According to DFT-PBEsol, rhombohedral PtNi (space group #166) (ε_biax = -1% in the (11-20) plane) (remark: without LO-TO splitting) has a highest zone-center phonon of 272 cm⁻¹.